{"compound": "SbBO3", "space_group": "Pna21", "method": "r²SCAN+D4", "formation energy [eV per atom]": -1.96}
{"compound": "URhIn intermetallic", "space_group": "#189", "method": "r2SCAN", "formation energy [eV per atom]": -0.53}